Calculations on an B_Al–O_N complex at the 180° domain wall lying in the (10-10) plane of wurtzite AlN (zigzag inversion domain boundary IDB*, charge state +1, defect at fractional coordinates (0.333, 0.667, 0) and (-0.333, 0.333, 0) of the non-polar parent cell, one defect per 93 Å² of wall) with r²SCAN+rVV10 yield a distance from B to its nearest bonded neighbor at the lowest-energy domain-wall site of 1.52 Å, a B Bader charge at the energetically favoured wall site of 2.26 e, a distance from O to its nearest bonded neighbor at the lowest-energy domain-wall site of 1.82 Å, an O Bader charge at the energetically favoured wall site of -1.75 e, a shortest boron bond in the energetically preferred domain of 1.53 Å and a Bader atomic charge of B in the domain where it is most stable of 2.25 e.